With PET-OMat-S (machine-learned potential), we obtain for intermetallic EuHgPb(10-10) surface (space group P6<sub>3</sub>mc, no. 186) (thickness t = 12.9 Å) a γ<sub>surf</sub> of 0.63 J/m^2.
With r2SCAN, we obtain for BaN<sub>3</sub>Cl(010) surface (space group P2<sub>1</sub>/m, no. 11) (thickness t = 8.9 Å) a γ<sub>surf</sub> of 0.36 J/m^2.